Formula, Space group, System, Theory, Remark, Result, measured
tetragonal CuFe2Ru9, "P4/mmm, no. 123", -1.5% biaxial strain in the (001) plane, v2-sregTM, -, N(E) within ~0.4 eV of EF 1.075 states/eV per atom; near-EF spin polarization -3.87 %; maximum site-projected spin moment 1.595 μB, -
cubic As4GeS8, "F-43m, no. 216", -, PET-OMat-S (machine-learned potential), without LO-TO splitting, ω_max(Γ) 339 cm-1, -
tetragonal C2Ca, "I4/mmm, no. 139", "-3.6% biaxial strain in the (110) plane, other dimensions held", WC, -, computed bandgap energy 0.85 eV, -
RhCu, I41/amd, -, optPBE-vdW, -, Debye characteristic temperature from elastic data 355.1 K, -
monoclinic C5H4N2Se2, "P2_1/m, no. 11", -1% biaxial strain in the (010) plane, r2SCAN+D3(BJ), -, volume per atom 11.6 Å3/atom, -
tetragonal Ni2Si2Zr, "I4/mmm, no. 139", -, r2SCAN meta-GGA, -, N(E) within ~0.2 eV of EF 0.548 states/eV per atom, -
tetragonal Li2SiSrTe4, "P-42_1m, no. 113", -, PET-OMAD-S (machine-learned potential), -, highest zone-center phonon frequency of the computed cell 391.3 cm-1; energy relative to the ordered I-42m structure 259.6 meV per atom, -
Fr4Mg2Se3S, Cm, -, PET-MAD-S 1.6 (machine-learned potential), -, volume per atom 37.8 Å3/atom, -
hexagonal AsS, "P6_3mc, no. 186", -, PBEsol+D3, doubtful: it includes the strain energy of another functional's geometry, ΔHf 0.32 eV atom⁻¹, "AsS (realgar (α), P21/c): formation enthalpy -36.4 kJ/mol (298 K)"
ZrVS4, P-3m1, -, r2SCAN+D3(BJ)-ATM, -, N(E) within ~0.2 eV of EF 0.315 states/eV per atom; near-EF spin polarization 91.12 %; maximum site-projected spin moment 1.199 μB; orbital magnetic moment μL of the most magnetic species -0.018 μB, -
tetragonal LaPtSiSn2, "I4mm, no. 107", -, PET-OMat-S (machine-learned potential), -, ΔHf -0.69 eV atom⁻¹, -
W3TaS8, P-6m2, -, GFN1-xTB (tight binding), -, N(E) within ~0.4 eV of EF 0.270 states/eV per atom; G_VRH 30.34 GPa; aggregate Young's modulus Y (VRH) 78.25 GPa; elastic constant C11 189.9 GPa; elastic constant C12 42.59 GPa; elastic constant C13 14.50 GPa, -
cubic Co4NbPt, "F-43m, no. 216", +3% biaxial strain in the (001) plane, PET-OMat-S (machine-learned potential), -, volume per atom 13.0 Å3/atom, -
hexagonal Mo2NW, "P6_3/mmc, no. 194", -, vdW-DF-cx, -, N(E) within ~0.2 eV of EF 0.679 states/eV per atom, -
tetragonal Ce3La3MgSn, "P-4m2, no. 115", -, MS-PBEl, -, N(E) within ~0.2 eV of EF 1.757 states/eV per atom; near-EF spin polarization 35.67 %; maximum site-projected spin moment 1.088 μB, -
rhombohedral BaNi2Si, "R3m, no. 160", -, HISS, -, N(E) within ~0.2 eV of EF 0.609 states/eV per atom, -
monoclinic Au8Zn3, "C2/m, no. 12", -, DFT (PBEsol), -, N(E) within ~0.4 eV of EF 0.259 states/eV per atom, -
OsIn2, Fddd, -, MACE-MPA-0 (machine-learned potential), -, ΔHf 0.42 eV atom⁻¹, -
triclinic C4H6N4O3S2, "P-1, no. 2", at 6 GPa, rVV10, -, computed lowest direct band-gap energy E_dir 2.948 eV, -
cubic CuRuSc2, "Fm-3m, no. 225", -, DFT-LDA, doubtful: it includes the strain energy of another functional's geometry, ΔHf -0.44 eV atom⁻¹, -
h-Al2Ti, -, +0.75% biaxial strain in the (100) plane, PBEsol+DMFT, -, maximum dynamically screened moment of a d shell in the paramagnetic state 0.121 μB; largest instantaneous d-electron local moment 1.650 μB; quasi-particle mass in units of the bare band mass 1.154, -
MgB2GeO6, R-3, +3% shear strain between [1-100] and [0001], TPSS, -, hole effective mass mh* harmonically averaged over directions 1.482 m_e; energy relative to the unstrained structure 1.750 meV per atom; shear stress σs 2.122 GPa, -
monoclinic C5H11NO2, "P2_1/c, no. 14", at 2 GPa, rVV10, without LO-TO splitting, ω_max(Γ) 3433 cm-1, -
rhombohedral AlCo4Mn2Sn, "R-3m, no. 166", -, optB88-vdW, doubtful: it includes the strain energy of another functional's geometry, ΔHf -0.21 eV atom⁻¹, -